compound, symmetry, system, theory, remark, result
(100)-oriented orthorhombic Y2ZrCo2 surface, Immm, t_film = 5.6 Å, HSE06, doubtful: it includes the strain energy of another functional's geometry, surface formation energy 1.40 J m⁻²
(0001)-oriented rhombohedral Pd3NiSb8 surface, R-3, t_film = 3.7 Å, LDA, doubtful: it includes the strain energy of another functional's geometry, surface formation energy 0.67 J m⁻²
(0001)-oriented rhombohedral Nb2Co3Zn2 surface, R-3m, t_film = 6.3 Å, r2SCAN, -, electronic DOS in a window of about ±0.2 eV centered on the Fermi energy 0.625 states/eV per atom; spin polarisation near the Fermi level 0.45 %; maximum site-projected spin moment 1.304 μB
AlB2-type CrB2, P6/mmm, "Al substituting for Cr, 25% Al", PBEsol, -, electronic DOS in a window of about ±0.4 eV centered on the Fermi energy 0.513 states/eV per atom; spin polarisation near the Fermi level 27.84 %; total magnetic moment per cell 2.712 μB; maximum site-projected spin moment 0.901 μB
monoclinic Sb6S3Se2Te4, Cm, -, rVV10, -, mean atomic volume 30.2 A^3/atom
(100)-oriented tetragonal CaCu2GeSe4 surface, I-42m, t_film = 12.2 Å, PBEsol, -, theoretical lowest direct bandgap 0.865 eV
(100)-oriented tetragonal Cs2YbCl4 surface, I4/mmm, t_film = 5.3 Å, HISS, -, theoretical band gap 3.44 eV
trigonal ScCo2ZnGe2, P-3m1, -, PBEsol, -, C33 173.2 GPa; C44 66.24 GPa; Poisson's ratio νH in the Hill approximation 0.305; polycrystalline longitudinal sound velocity 5.371 km s⁻¹; isotropic aggregate VS 2.843 km s⁻¹; Debye temperature from elastic constants 392.4 K